According to r2SCAN meta-GGA, Al1 Co2 Ta1 in P4/mmm, No. 123 (remark: without LO-TO splitting) has a maximum zone-center phonon frequency (no LO-TO splitting) of 358 cm^-1.
According to MACE-MPA-0 (machine-learned potential), Cu2 In1 Ni1 in F-43m, No. 216 (remark: without LO-TO splitting) has a maximum zone-center phonon frequency (no LO-TO splitting) of 195 cm^-1.
At the DFT (PBEsol) level, sulvanite Cu3NbTe4 in P-43m, No. 215 (remark: without LO-TO splitting) shows a maximum zone-center phonon frequency (no LO-TO splitting) of 261 cm^-1.
According to MACE-MPA-0 (machine-learned potential), Al1 Ni1 Ru1 Ti1 in P4mm, No. 99 (remark: without LO-TO splitting) has a maximum zone-center phonon frequency (no LO-TO splitting) of 347 cm^-1.